{"compound": "CoIn4", "space_group": "Im-3m", "method": "HSE06", "cell volume per atom [Å^3/atom]": 24}
{"compound": "tetragonal Ga₅As₂Sb₃", "space_group": "I4̄m2", "system": "under uniaxial strain of +2.4% in the [110] direction", "method": "r2SCAN", "strain energy per atom [meV per atom]": 3.347, "uniaxial tensile stress (negative in compression) [GPa]": 1.798}
{"compound": "rhombohedral Ni₆Al", "space_group": "R3̄", "method": "PET-OMat-S (machine-learned potential)", "formation enthalpy [eV per atom]": -0.1}
{"compound": "cubic MgAuSb", "space_group": "F4̄3m", "system": "+2% isotropic strain within the (001) plane", "method": "HSEsol", "cell volume per atom [Å^3/atom]": 22}